{"compound": "AlB4Cr2V", "space_group": "Pmmm, no. 47", "system": "Fe substitutional on Cr, 1 in every 8 substituted", "method": "r²SCAN+SOC", "DOS within ~0.4 eV of E_F [states/eV per atom]": 0.365}